First-principles data

clean (010)-oriented NiSi surface (Pnma convention, b shorter than a and c), surface Si atom (bonded to 4 Ni and Si, and to N of the adsorbate; level with the adsorbate-free surface's top heavy atom) beside intact adsorbed NH3, coverage 0.89 per nm²
functional: r2SCAN on r2SCAN+rVV10 geometries
remark: the thin slab distorts; the surface is metastable, as it has a lower form
Bader charge of Si (ground state): 0.72 e
Bader charge of Si (with the core hole, counting its charge): -0.02 e